GaNi2O6Sb in R3, No. 146 was studied in r²SCAN+U, where its Ni RMS displacement per axis at 298 K equals 0.062 Å, its Ga RMS displacement per axis at 298 K equals 0.061 Å, its Sb RMS displacement per axis at 298 K equals 0.051 Å and its O RMS displacement per axis at 298 K equals 0.067 Å. Within r2SCAN, BaCa4Cu2N4 in P4/ncc, No. 130 is found to have a Ba RMS displacement per axis at 298 K of 0.108 Å, a Ca RMS displacement per axis at 298 K of 0.086 Å, a Cu RMS displacement per axis at 298 K of 0.088 Å and a N RMS displacement per axis at 298 K of 0.094 Å. Within r2SCAN, CuGdO2 in P6_3/mmc, No. 194 is found to have a Gd RMS displacement per axis at 298 K of 0.089 Å, a Cu RMS displacement per axis at 298 K of 0.115 Å and an O RMS displacement per axis at 298 K of 0.091 Å. Cd4Se3Te in Pmm2, No. 25 was studied in r²SCAN+rVV10, where its Cd RMS displacement per axis at 298 K equals 0.153 Å, its Te RMS displacement per axis at 298 K equals 0.136 Å and its Se RMS displacement per axis at 298 K equals 0.132 Å. Within r2SCAN, magnesium tin nitride in I-42d, No. 122 is found to have a Mg RMS displacement per axis at 298 K of 0.074 Å, a Sn RMS displacement per axis at 298 K of 0.064 Å and a N RMS displacement per axis at 298 K of 0.073 Å. double perovskite CaMoO6Sr2 was studied in r2SCAN, where its Sr RMS displacement per axis at 298 K equals 0.092 Å, its Ca RMS displacement per axis at 298 K equals 0.073 Å, its Mo RMS displacement per axis at 298 K equals 0.062 Å and its O RMS displacement per axis at 298 K equals 0.096 Å. Within r²SCAN+rVV10, S6TiZr in Pm, No. 6 is found to have a Zr RMS displacement per axis at 298 K of 0.079 Å, a Ti RMS displacement per axis at 298 K of 0.085 Å and a S RMS displacement per axis at 298 K of 0.100 Å. Within r2SCAN, monoclinic AlNbO4 in C2/m is found to have an Al RMS displacement per axis at 298 K of 0.062 Å, a Nb RMS displacement per axis at 298 K of 0.053 Å and an O RMS displacement per axis at 298 K of 0.076 Å.